Calculated properties

According to PBEsol, titanium at the vanadium position in VMo$_{2}$S$_{4}$ (P$\bar{1}$) (1 of 4 replaced) has a spin polarisation near the Fermi level of -4.98 %, a net spin moment of the cell of 1.5 μB and a largest spin moment on one atom of 1.400 μB. At the HSE06 level, Ga$_{3}$Al$_{2}$N$_{2}$P$_{3}$ (Cm) shows a theoretical widest gap near the Fermi level of 0.917 eV and a theoretical gap between filled and empty levels of 0.917 eV.